CsSnSb [P3m1], selenium replacing antimony, site fraction 1/9 / r2SCAN / unit cell dimension a: 4.541 angstrom / lattice parameter c: 7.036 angstrom / avg. dopant–NN distance (3 neighbors): 2.895 angstrom / change in average atomic volume: -0.126 %
Nb$_4$AuSiC$_2$ [P$\bar{6}$m2], phosphorus replacing carbon, site fraction 1/8 / r2SCAN / unit cell dimension a: 3.268 angstrom / lattice parameter c: 12.86 angstrom / avg. dopant–NN distance (6 neighbors): 2.363 angstrom / change in average atomic volume: 2.520 %
CdZn$_7$Te$_8$ [Cm], copper replacing zinc (site 6 of 7), site fraction 1/21 / r2SCAN / unit cell dimension a: 7.531 angstrom / lattice parameter b: 4.349 angstrom / lattice parameter c: 28.61 angstrom / avg. dopant–NN distance (4 neighbors): 2.585 angstrom / change in average atomic volume: -0.638 %
YSeF [P21/m], P substituting for Se (site 4 of 4), 1 in 16 / r2SCAN / unit cell dimension a: 9.990 angstrom / lattice parameter b: 4.090 angstrom / lattice parameter c: 12.98 angstrom / avg. dopant–NN distance (5 neighbors): 2.906 angstrom / change in average atomic volume: -0.116 %
Mg2HgZn3S6 [Cm] / HSE06 / unit cell dimension a: 14.62 angstrom / lattice parameter b: 3.944 angstrom / lattice parameter c: 9.410 angstrom
Hf$_2$ZrCo$_3$ [P4/mmm] / PBEsol / unit cell dimension a: 3.116 angstrom / lattice parameter c: 9.405 angstrom / ρ: 11.36 g/cm^3 / average nearest-neighbor distance ⟨d$_{NN}$⟩: 2.688 angstrom / shortest interatomic distance: 2.672 angstrom
BaMoO$_4$ [P2$_1$/m] / HSE06 / unit cell dimension a: 4.769 angstrom / lattice parameter b: 5.909 angstrom / lattice parameter c: 7.587 angstrom / ρ: 4.642 g/cm^3 / average nearest-neighbor distance ⟨d$_{NN}$⟩: 1.893 angstrom / cell angle beta (conventional cell): 95.93 degrees; vs measured: BaMoO4 (scheelite, I41/a): density = 4.975 g/cm³
Sr$_2$CaPbSe$_4$ [P2/m] / r2SCAN / unit cell dimension a: 7.553 angstrom / lattice parameter b: 4.369 angstrom / lattice parameter c: 7.590 angstrom / ρ: 5.192 g/cm^3 / average nearest-neighbor distance ⟨d$_{NN}$⟩: 3.062 angstrom / cell angle beta (conventional cell): 109.4 degrees
Pt$_5$Al [Cmmm], nickel replacing platinum (site 1 of 3), site fraction 1/30 / r2SCAN / unit cell dimension a: 3.897 angstrom / lattice parameter b: 11.66 angstrom / lattice parameter c: 3.913 angstrom / avg. dopant–NN distance (12 neighbors): 2.687 angstrom / change in average atomic volume: -0.785 %
Ga$_3$VO$_7$ [R3m] / r2SCAN / unit cell dimension a: 8.090 angstrom / lattice parameter c: 6.962 angstrom
CrTa$_2$NbC$_4$ [R3m], tin replacing niobium, site fraction 1/4 / r2SCAN / unit cell dimension a: 3.149 angstrom / lattice parameter c: 30.20 angstrom / avg. dopant–NN distance (6 neighbors): 2.264 angstrom / change in average atomic volume: 1.304 %
trirutile ZnTa$_2$O$_6$, carbon replacing oxygen (site 1 of 2), site fraction 1/24 / HSE06 / unit cell dimension a: 4.759 angstrom / lattice parameter c: 9.237 angstrom / avg. dopant–NN distance (3 neighbors): 2.143 angstrom / change in average atomic volume: 1.117 %
CoFeTe₄ [#10] / r2SCAN+rVV10 / unit cell dimension a: 5.652 angstrom / lattice parameter b: 3.731 angstrom / lattice parameter c: 6.705 angstrom / ρ: 7.346 g/cm^3 / average nearest-neighbor distance ⟨d$_{NN}$⟩: 2.554 angstrom / cell angle beta (conventional cell): 92.14 degrees
Cs$_2$RbInI$_4$ [P2/m], tellurium replacing iodine (next to 3 Cs, 1 In and 2 Rb), site fraction 1/16 / HSE06 / unit cell dimension a: 9.290 angstrom / lattice parameter b: 5.376 angstrom / lattice parameter c: 9.185 angstrom / avg. dopant–NN distance (6 neighbors): 3.657 angstrom / change in average atomic volume: 1.321 %
Pd12Ag3Ge [P4/mmm] / r2SCAN / unit cell dimension a: 4.003 angstrom / lattice parameter c: 15.26 angstrom
Ti3Sb [Pm-3n], P substituting for Sb, 1 in 8 / r2SCAN / unit cell dimension a: 5.174 angstrom / avg. dopant–NN distance (12 neighbors): 2.743 angstrom / change in average atomic volume: -1.918 %